KCa8Cu7F32 [Cmmm]
functional: r2SCAN+U
B0: 63 GPa

AlAs [P42/mnm]
functional: r²SCAN
calculated bandgap: 1.8 eV
measured: AlAs (zincblende, F-43m): band gap 2.13 eV (300 K, indirect)

Ir7PtBe2Ga6 (114) surface [P4mm]
functional: r²SCAN
surface energy γ: 1.6 J/m²

dinickel phosphide [Pnma]
functional: r²SCAN
formation energy per atom: -0.5 eV atom⁻¹
measured: Ni2P (P-62m): formation enthalpy -0.636 eV/atom (298 K)

KCu7S4 [P1]
functional: HSE06
calculated direct gap Eg^dir: 1.46 eV

Li2CuAs [P63/mmc]
functional: rev-vdW-DF2
volume per atom: 15 Å³/atom

cubic hafnium(IV) nitride
functional: HSE06
calculated direct gap Eg^dir: 1.95 eV
measured: band gap 1.8 eV (cubic Th3P4 type, nearly direct; spectroscopy combined with theory, soft X-ray spectroscopy)

LiMgGaTe3 [I-42d]
functional: r2SCAN+rVV10
B0: 34 GPa

Ga2Ti4N3 [P-3m1]
functional: r²SCAN
volume per atom: 12 Å³/atom

Zr2SnIrTe2 [P-4m2]
functional: r²SCAN
density ρ: 9.13 g cm⁻³
crystal binding energy relative to isolated atoms: 5.12 eV atom⁻¹
DOS at the Fermi level: 0.332 per eV per atom

LaO(O2) [Cmcm]
functional: r²SCAN
formation energy per atom: -2.3 eV atom⁻¹

Li2Mg3ZrO6 [Fddd], v_{O}[0] center
functional: HSE06
total magnetic moment change ΔM upon vacancy formation: 0.00 μ_B